Simulation summary

Ca15Hf2Ti13Tc2O48 (No. 1) by r2SCAN -> shear modulus 94 GPa, Young's modulus 238 GPa